First-principles data

Ti<sub>4</sub>Zn<sub>2</sub>O (C2/m, #12), wavelength: 555, thickness: 200; DFT (PBEsol); b* color value (+ yellow, − blue) 2; chroma √(a*² + b*²) 3; total solar absorptance of a smooth, flat surface 44 %; visible light transmittance of a film 200 nm thick 0.00 %; photon-energy span of the hyperbolic band 0.00 eV; reflectivity difference ΔR between polarisations at λ = 555 nm 7 points
CaAu<sub>2</sub>In (P6<sub>3</sub>/mmc, #194), wavelength: 633, thickness: 10; r2SCAN meta-GGA; b* color value (+ yellow, − blue) 21; chroma √(a*² + b*²) 21; total solar absorptance of a smooth, flat surface 27 %; visible light transmittance of a film 10 nm thick 45 %; photon-energy span of the hyperbolic band 0.00 eV; reflectivity difference ΔR between polarisations at λ = 633 nm 24 points
LaRu2Ge2 (I4/mmm), wavelength: 633, thickness: 10; r2SCAN+rVV10; b* color value (+ yellow, − blue) 4; chroma √(a*² + b*²) 6; total solar absorptance of a smooth, flat surface 51 %; visible light transmittance of a film 10 nm thick 28 %; photon-energy span of the hyperbolic band 0.00 eV; reflectivity difference ΔR between polarisations at λ = 633 nm 2 points
TaTe<sub>5</sub> (Cmcm, #63), wavelength: 633, thickness: 10; r2SCAN meta-GGA; b* color value (+ yellow, − blue) 0.0; chroma √(a*² + b*²) 1; total solar absorptance of a smooth, flat surface 51 %; visible light transmittance of a film 10 nm thick 36 %; photon-energy span of the hyperbolic band 0.14 eV; reflectivity difference ΔR between polarisations at λ = 633 nm 21 points
ordered TbGe₀.₅Si₀.₅ (Amm2, #38), wavelength: 633, thickness: 10; DFT (PBEsol); b* color value (+ yellow, − blue) -3; chroma √(a*² + b*²) 3; total solar absorptance of a smooth, flat surface 52 %; visible light transmittance of a film 10 nm thick 27 %; photon-energy span of the hyperbolic band 0.42 eV; reflectivity difference ΔR between polarisations at λ = 633 nm 8 points
Hf3GaO (Cmcm), wavelength: 555, thickness: 200; DFT (PBEsol); b* color value (+ yellow, − blue) 0.0; chroma √(a*² + b*²) 3; total solar absorptance of a smooth, flat surface 45 %; visible light transmittance of a film 200 nm thick 0.00 %; photon-energy span of the hyperbolic band 0.00 eV; reflectivity difference ΔR between polarisations at λ = 555 nm 6 points
V<sub>4</sub>W<sub>3</sub>Al (Pmmm, #47), wavelength: 633, thickness: 10; DFT (PBEsol); b* color value (+ yellow, − blue) 4; chroma √(a*² + b*²) 4; total solar absorptance of a smooth, flat surface 35 %; visible light transmittance of a film 10 nm thick 17 %; photon-energy span of the hyperbolic band 0.00 eV; reflectivity difference ΔR between polarisations at λ = 633 nm 3 points
W<sub>2</sub>C (P-31m, #162), wavelength: 633, thickness: 10; DFT (PBEsol); b* color value (+ yellow, − blue) 1; chroma √(a*² + b*²) 1; total solar absorptance of a smooth, flat surface 39 %; visible light transmittance of a film 10 nm thick 21 %; photon-energy span of the hyperbolic band 0.00 eV; reflectivity difference ΔR between polarisations at λ = 633 nm 2 points
Nb3Se4 (P63/m), wavelength: 633, thickness: 10; r2SCAN meta-GGA; b* color value (+ yellow, − blue) 5; chroma √(a*² + b*²) 7; total solar absorptance of a smooth, flat surface 58 %; visible light transmittance of a film 10 nm thick 28 %; photon-energy span of the hyperbolic band 0.08 eV; reflectivity difference ΔR between polarisations at λ = 633 nm 2 points
AuBe5-type ZrCu<sub>5</sub>, wavelength: 633, thickness: 10; DFT (PBEsol); b* color value (+ yellow, − blue) 3; chroma √(a*² + b*²) 5; total solar absorptance of a smooth, flat surface 38 %; visible light transmittance of a film 10 nm thick 22 %; photon-energy span of the hyperbolic band 0.00 eV; reflectivity difference ΔR between polarisations at λ = 633 nm 0 points
ZrIn (P4/mmm, #123), wavelength: 930, thickness: 10; r2SCAN meta-GGA; b* color value (+ yellow, − blue) 0.0; chroma √(a*² + b*²) 4; total solar absorptance of a smooth, flat surface 48 %; visible light transmittance of a film 10 nm thick 30 %; photon-energy span of the hyperbolic band 0.00 eV; reflectivity difference ΔR between polarisations at λ = 930 nm 7 points
T2-phase Ta<sub>5</sub>GeB<sub>2</sub>, wavelength: 633, thickness: 10; r2SCAN meta-GGA; b* color value (+ yellow, − blue) 3; chroma √(a*² + b*²) 3; total solar absorptance of a smooth, flat surface 46 %; visible light transmittance of a film 10 nm thick 24 %; photon-energy span of the hyperbolic band 0.00 eV; reflectivity difference ΔR between polarisations at λ = 633 nm 4 points